Computed values

Au2SbAsS4 in P1 was studied in DFT-r2SCAN (remark: doubtful: the cell and its end members may not have kept one structure), where its E_mix (ref. AuSbS₂ and AuAsS₂, both P1̄) equals 4.925 meV atom⁻¹.

Within PET-OMat-S+D3(BJ) (machine-learned potential), 3R-indium monoselenide (-1% (0001) biaxial strain) is found to have an atomic volume of 28.9 Å³ per atom.

tetragonal SnIn₄S₃ in #139 was studied in DFT-r2SCAN, where its calculated density equals 5.940 g cm⁻³, its nearest-neighbor distance averaged over all atoms equals 2.798 Å, its a-axis length equals 5.776 Å, its unit cell dimension c equals 11.30 Å and its average Sn-site bond length (6 nearest neighbors) equals 2.898 Å.

tetragonal PtSr₂H₄ in #139 (+2% (001) biaxial strain) was studied in LDA+SOC, where its ΔE vs. the undeformed cell equals 3.499 meV atom⁻¹ and its average in-plane normal stress (+ tensile, − compressive) equals 2.024 GPa.

Within r2SCAN+D3(BJ)-ATM, pyrochlore-type scandium disilicate (-3% (111) biaxial strain) is found to have a calculated bandgap of 4.17 eV.

Within DFT-HSE06, tetragonal GaCd₂CuSe₄ in #82 (-1.2% (110) biaxial strain) is found to have a unit cell dimension c of 11.52 Å, a calculated density of 5.592 g cm⁻³, a nearest-neighbor distance averaged over all atoms of 2.478 Å, a shortest Ga–neighbor distance in the first coordination shell of 2.418 Å, a distance from Ga to its farthest first-shell neighbor of 2.426 Å and an ε⊥ (normal to the (110) plane) of 1.040 %.

monoclinic ZnMg₃SeTe₃ in #8 (+0.75% (100) biaxial strain) was studied in TASK, where its calculated bandgap equals 3.30 eV.

Within SevenNet-0 (machine-learned potential), MgAg3 in Pmmm (remark: without LO-TO splitting) is found to have a highest phonon wavenumber at q = 0 (without LO–TO splitting) of 227 cm^-1.

Within DFT-HSE06, monoclinic PbSnSr₂Br₈ in #12 (remark: doubtful: it includes the strain energy of another functional's geometry) is found to have an E_mix (ref. SrSnBr₄ and SrPbBr₄, both P2/m) of 0.076 meV atom⁻¹.

Experimentally, unstrained Ni (Fm-3m) has a saturation moment per atom of 0.606 μB (extrapolated to 0 K). Within r2SCAN+rVV10, hcp nickel in #194 (+1.5% shear deformation between [11̄00] and [112̄0]) is found to have a magnetization M of 0.68 μ_B/atom.

Within MVS, cubic Al₂MoNaF₆ in #225 is found to have a magnetization M of 0.30 μ_B/atom.

SiGeN2O in P1 (+1.5% biaxial strain in the (001) plane, other dimensions held) was studied in GLLB-SC, where its calculated bandgap equals 5.54 eV.

Within rev-vdW-DF2, tetragonal Al₃Cu₃NbTa in #99 (+3% (001) biaxial strain) is found to have a mean density of states in a window of roughly ±0.2 eV centred on EF of 0.560 states/eV per atom.

tetragonal Al₄PAs₂Sb in #82 was studied in DFT-PBEsol, where its atomic volume equals 23.7 Å³ per atom.

Within DFT-PBEsol, CaIrSn in P4/nmm is found to have a bulk modulus B of 72 GPa.

Within DFT-r2SCAN, rhombohedral Au₃Sr₂Si in #166 is found to have a calculated density of 9.992 g cm⁻³, a nearest-neighbor distance averaged over all atoms of 2.922 Å, an a-axis length of 5.888 Å, a unit cell dimension c of 13.19 Å and an average Si-site bond length (6 nearest neighbors) of 2.779 Å.

Within DFT-HSE06, Zr2NiSn in P21/m is found to have a formation energy per atom of -0.48 eV per atom.

Within DFT (LDA), Ga2NP in Pmn21 is found to have a calculated bandgap of 0.00 eV.

rhombohedral Zn₃Hg₂S₃Se₂ in #160 was studied in DFT-PBEsol (remark: without LO-TO splitting), where its highest phonon wavenumber at q = 0 (without LO–TO splitting) equals 315 cm^-1.

Within DFT-HSE06, tetragonal BiIr₂Ti₂Sb in #115 (constrained to the Hf₂Ir₂BiSb lattice) (remark: without LO-TO splitting) is found to have a highest phonon wavenumber at q = 0 (without LO–TO splitting) of 242 cm^-1.

monoclinic ThCaRb₂O₄ in #10 (+3.6% (010) biaxial strain) was studied in DFT-r2SCAN, where its calculated bandgap equals 3.43 eV.

tetragonal NiLaCa₂Sr in #123 (-0.75% (100) biaxial strain) was studied in SevenNet-l3i5 (machine-learned potential), where its ΔE vs. the undeformed cell equals 0.720 meV atom⁻¹ and its average in-plane normal stress (+ tensile, − compressive) equals -0.428 GPa.

Within OFR2, EuGe2-type barium disilicide is found to have a mean density of states in a window of roughly ±0.2 eV centred on EF of 0.298 states/eV per atom and a mean carrier speed at the Fermi energy of 5.382 10⁵ m/s.

rhombohedral Al₂Ga₃N₂P₃ in #160 was studied in SevenNet-l3i5 (machine-learned potential), where its formation energy per atom equals -0.33 eV per atom.